First-principles data

* Ag2Te3 (R-3m): r2SCAN+D3(BJ)-ATM+SOC mean atomic volume 25.6 Å³/atom